r²SCAN+rVV10 gives the (120) surface of Zr4NbTe4 (I4/m) a surface energy σ of 0.77 J m-2.